According to HSE06, VS₂O₈ (space group R3, No. 146) (remark: doubtful) has a theoretical width of the largest electronic gap close to EF of 1.534 eV.
According to HSE06@PBE, GeSi5 (space group P-1) has a theoretical width of the largest electronic gap close to EF of 1.145 eV and a theoretical ε(lowest unoccupied) − ε(highest occupied) of 1.145 eV.
At the LAK level, a Pb-on-In substitution in Sc₂InN₃ (space group C2/m, No. 12) (dopant: Pb, 25%) shows a theoretical width of the largest electronic gap close to EF of 1.033 eV and a theoretical ε(lowest unoccupied) − ε(highest occupied) of 0.234 eV.
According to GGA-PBEsol, a neutral O vacancy defect (site 4 of 6) in Hf₃ZrO₈ (space group Amm2, No. 38) (supercell size: 24 atoms) has a theoretical width of the largest electronic gap close to EF of 2.705 eV and a theoretical ε(lowest unoccupied) − ε(highest occupied) of 1.169 eV.
At the HSE06@PBE level, a two-dimensional crystal of WS₂ shows a theoretical width of the largest electronic gap close to EF of 2.584 eV and a theoretical ε(lowest unoccupied) − ε(highest occupied) of 2.584 eV.
At the SCAN level, Ge8S2Se5Te (space group Pm) shows a theoretical width of the largest electronic gap close to EF of 0.722 eV and a theoretical ε(lowest unoccupied) − ε(highest occupied) of 0.722 eV.
At the HSE06 level, a neutral S interstitial in Cd2MgZnS3Te (space group Pm) (32-atom cell) shows a theoretical width of the largest electronic gap close to EF of 1.809 eV and a theoretical ε(lowest unoccupied) − ε(highest occupied) of 1.809 eV.
According to HSE06, YScTa₂O₈ (space group P2, No. 3) has a theoretical width of the largest electronic gap close to EF of 5.798 eV and a theoretical ε(lowest unoccupied) − ε(highest occupied) of 5.798 eV.